Task: estimate the LAK ΔSCF on r2SCAN geometries result for an In atom (with a share of the trapped electrons; neighbours O at 2.16, 2.22, 2.23 and 2.34 Å; nearest metal Zn at 2.61 Å; 1.88 Å from the defect) at an O vacancy holding one H (charge -1; as H on metal; the missing O was bonded to 2 In and 1 Ga; nearest metals Zn at 1.5 Å, In at 1.9 Å, Zn at 2.1 Å, Zn at 2.6 Å and Ga at 3.0 Å) in amorphous phase of InGaZnO4 (270 K/ps quench) (remark: not checked against measurements; a learned potential made the glass; metals trap two of the electrons, and in HSE06 such forms are almost never as stable as charge +1; includes a lasting rearrangement of the glass; without the cell's charged background, about 0.2 eV higher per unit of positive charge).
Answer: EB(In 3d) − ⟨EB(In 3d, defect-free film)⟩ -0.10 eV